the entrance-channel complex of the gas-phase W(CH3)3Cl3 + Al(CH3)3 → W(CH3)4Cl2 + Al(CH3)2Cl exchange reaction (in the singlet electronic state) was studied in ωB97M-V//ωB97X-D3(BJ) (remark: not checked against measurements), where its enthalpy change from the free reactants at 298 K equals -37.3 kJ/mol.
Within ωB97M-V//ωB97X-D3(BJ), the product complex of the gas-phase silylation Co(Me-amd)2 + Si2H6 → Co(Me-amd)(SiH3) + SiH3N(C(CH3)(NCH3))(CH3) (quartet; Me-amd: N,N'-dimethylacetamidinate) (remark: not checked against measurements) is found to have an enthalpy change from the free reactants at 298 K of -36.5 kJ/mol.
the entrance-channel complex of the gas-phase SnH2(CH3)2 + AlH3 → SnH3(CH3) + AlH2(CH3) exchange reaction (in the singlet electronic state) was studied in PBE0-D3(BJ)//ωB97X-D3(BJ) (remark: not checked against measurements), where its enthalpy change from the free reactants at 298 K equals -48.9 kJ/mol.
Within PBE0-D3(BJ)//ωB97X-D3(BJ), the product complex of the gas-phase ligand exchange RhHCl2 + BH3 → RhH2Cl + BH2Cl (triplet) (remark: not checked against measurements) is found to have an enthalpy change from the free reactants at 298 K of -141.9 kJ/mol.